Computed values

formula & space group & case & theory & remark & ionization energy [eV] \\
\hline
(11-20)-oriented trigonal AlAs3Ga2 surface & P3m1 & 8.1 Å film & DFT (LDA) & - & 5.21 \\
S2Sb2SnTe2 & - & 2D sheet, under -0.5% of biaxial strain in its plane & DFT (r2SCAN) & doubtful & 4.43 \\